Crystal & Symmetry & System & Theory & Result \\
\hline
lithium palladium gallium fluoride LiPdGaF6 & P-31c & - & r2SCAN and HSE06 & static dielectric constant ε0 6.0 \\
antifluorite Na2Se & Fm-3m & - & r2SCAN+rVV10 and r2SCAN & αe 1.41; polaron binding energy for electrons 40 meV; conduction-band polaron mass 0.33 m_e; hole Fröhlich parameter αh 4.54; stabilisation energy of the hole polaron 136 meV; mean longitudinal optical phonon energy 28 meV \\
Na4La3CeS8 & R-3m & at 600 K & r2SCAN+rVV10 & frequency below which phonons contribute 50% of κL 57 cm-1; frequency below which phonons contribute 90% of κL 106 cm-1 \\
delafossite CoCuO2 & - & - & r2SCAN+U & vibrational Helmholtz energy A_vib at 50 K 77 meV per atom; vibrational Helmholtz energy A_vib at 100 K 76 meV per atom; vibrational Helmholtz energy A_vib at 200 K 68 meV per atom; vibrational Helmholtz energy A_vib at 298 K 55 meV per atom; vibrational Helmholtz energy A_vib at 600 K -22 meV per atom; vibrational Helmholtz energy A_vib at 1000 K -176 meV per atom \\